Simulation summary

Formula & Space group & Method & DOS near EF (about ±0.2 eV) [states/eV per atom] & Degree of spin polarisation around EF [%] & Highest spin magnetic moment among all atomic sites [μB] \\
\hline
intermetallic TaWCo6 & No. 187 & DFT-PBE & 0.847 & 9.72 & 0.386 \\